Crystal & Space group & Functional & Result \\
\hline
Ba2Ir3AgSn4 & P-4m2, no. 115 & r²SCAN & absorptive part of the interband relative permittivity at 3 eV 7.5; absorptive part of the interband relative permittivity at 5 eV 6.2 \\
LaPt2Cu3 & Cmmm & r²SCAN & absorptive part of the interband relative permittivity at 0.5 eV 42; absorptive part of the interband relative permittivity at 0.75 eV 46; absorptive part of the interband relative permittivity at 1 eV 34; absorptive part of the interband relative permittivity at 1.25 eV 25; absorptive part of the interband relative permittivity at 1.5 eV 26; absorptive part of the interband relative permittivity at 2 eV 26 \\
HfTa5Mo6 & Immm, no. 71 & r²SCAN & absorptive part of the interband relative permittivity at 3 eV 19; absorptive part of the interband relative permittivity at 5 eV 17 \\
Gd2Ir2Cu & Immm, no. 71 & r²SCAN & absorptive part of the interband relative permittivity at 3 eV 16; absorptive part of the interband relative permittivity at 5 eV 7.8 \\